Computed values

Formula & Space group & System & Functional & Remark & Result \\
\hline
clean AlAs(001)-c(4×4)β & - & reaction AsH2C(CH3)3(g) → AsHC(CH3)3* + H* (dissociative adsorption) at the two atoms of one dimer (bare As and bare As), the dimer is the middle one of its block, 1.28 nm² cell & r2SCAN+rVV10 & - & TS distance between the two As atoms that become bonded 2.87 Å; transition-state interatomic distance of the H–As bond made in the reaction 1.56 Å; d(As–H) at the TS (bond cleaved) 2.33 Å; minimum possible magnitude of the imaginary frequency at the saddle point 529 1/cm \\
Ru(CH$_3$CH(CH$_2$)CH$_3$)Cl$_3$* → Ru(CH$_3$C(CH$_2$)CH$_3$)Cl$_3$* + H* on the Al/Ru-terminated RuAl(110) surface & - & - & rev-vdW-DF2 & close to its periodic image, so may depend on the cell's size & C-H bond length in the transition state (breaking bond) 1.60 Å; ν‡ (magnitude of the imaginary frequency, fixed slab) 568 1/cm; transition-state net Bader charge of the adsorbate -1.56 e; ZPE(TS) − ZPE(reactant state) -0.12 eV \\
MoP & P$\bar{6}$m2 & vacancy-mediated Be diffusion, on P's site, paired with a vacancy of P & optB86b-vdW on r2SCAN geometries & not checked against measurements; activation energies built on it missed their lab check & migration barrier within the (001) plane 2.02 eV; upper bound on the migration barrier for three-dimensional diffusion 4.54 eV; peak energy of the highest impurity–vacancy exchange step, measured from the most strongly bound impurity–vacancy pair 0.96 eV \\
corundum (Al$_2$O$_3$) & - & defect pair of a Cu interstitial defect and substitutional N on the O site (Cu$_{i}$–N$_{O}$), charge +3, spin 3/2, about C1 symmetry, nucleus: Al with 5 O at 1.78 to 2.03 Å, 1 N at 1.99 Å and 1 Cu at 2.28 Å, 1.99 Å from the atom with the most spin & HSE06 & the isotropic part lacks core polarization & ²⁷Al principal hyperfine constant A$_{ii}$ (smallest in magnitude) -7.92 MHz; intermediate-magnitude principal value of the ²⁷Al hyperfine tensor -10.8 MHz; principal ²⁷Al hyperfine coupling of largest magnitude -11.2 MHz \\
the aqueous oxidation of the Si-H bond of Si-H on the dimer of a nine-atom cage cut from Si(100) and capped with H (a cluster model of silicon) by H2O2 with F⁻ & - & 3 further explicit waters, etchant at 1 mol/L, its parts already together, multistep oxidation & ωB97M-V/C-PCM//B3LYP-D4 & this method missed its lab check & Δ‡G at 25 °C (greatest increase from the reactants or any preceding local minimum) 126.6 kJ/mol; decadic logarithm of the Eyring–Polanyi rate per bond in s⁻¹ at 25 °C with the pre-formed etchant complex at 1 mol dm⁻³ -9.4 \\
the aqueous equilibrium [Pt(C2H7NO)(H2O)2]²⁺ ⇌ [Pt(C2H6NO)(H2O)2]⁺ + H⁺ & - & ligand, in any protonation state: ethanolamine & DLPNO-CCSD(T)/CBS//B3LYP-D4 plus ωB97M-V/SMD solvation with no outer waters and a literature proton hydration energy & the same calculation in ωB97M-V/SMD missed its lab check; the method's mean absolute error on like measurements is 4.4 log units & pKa value at 25 °C -0.9 \\
single W adatom at a close-packed step of Rh(100) & - & - & transition-state theory on r2SCAN+rVV10 with PBEsol's prefactor & this method missed its lab check on barriers; the adatom is metastable, as it's lower once it enters or rearranges the surface; the program warned about an electronic state; the slab's magnetism may be an artefact & hopping rate per path for step descent at 25 °C 9.5e-25 s⁻¹; hopping rate per path for step descent at 100 °C 2e-17 s⁻¹; hopping rate per path for step descent at 250 °C 4.3e-09 s⁻¹; hopping rate per path for step descent at 400 °C 0.00018 s⁻¹ \\
Ta$_4$N$_5$ & I4/m & substitutional Ni on the Ta site (Ni$_{Ta}$), rich limits set by the pure elements or spontaneous vacancies, ignoring other compounds & PBEsol on r2SCAN geometries & not checked against measurements & Ni impurity formation energy in the Ta-rich limit, referenced to bulk Ni 3.61 eV; Ni impurity formation energy in the N-rich limit, referenced to bulk Ni 0.78 eV \\